compound  case  functional  remark  result
α-cristobalite SiO2(101) surface with 4.9 F atoms per nm²  O atom (bonded to C and Al, and to Si of the surface) of intact adsorbed AlMe2(OiPr), at a coverage of 0.61/nm²  r2SCAN ΔSCF on r2SCAN+rVV10 geometries  not checked against measurements  core-level O 1s binding-energy shift (relative to O bonded to C and Al in gaseous AlMe2(OiPr)) 2.75 eV; initial-state part of the O 1s shift (relative to O bonded to C and Al in gaseous AlMe2(OiPr)) 3.44 eV; final-state (screening) part of the O 1s shift (relative to O bonded to C and Al in gaseous AlMe2(OiPr)) -0.69 eV
In-Ga-Zn oxide (amorphous, 5:1:6 metal atomic ratio)  In atom (bonded to 5 O at 2.06 to 2.21 Å), non-defective cell, melt-quench realization 5  HSE06 on r2SCAN geometries  such values missed their lab check, which had only other elements; a learned potential made the glass  quadrupole coupling C_Q of ¹¹⁵In -144 MHz
interstitial H in amorphous In-W oxide (In:W = 14:1)  -  HISS + transition-state theory with r2SCAN prefactors  a learned potential made the glass; the activation energy is too high, to judge by measurements on In-Ga-Zn oxides  standard deviation over samples of the activation energy of the defect's diffusivity (charge +1, 100 to 400 °C) 0.22 eV
transition state for conversion of SiH3Br and H2 into SiH4 and HBr by homogeneous vapor-phase protonolysis  singlet PES  ωB97X-D3(BJ)  -  H-Br distance (forming bond) 1.90 Å; H-Br Mayer bond order (forming bond) 0.25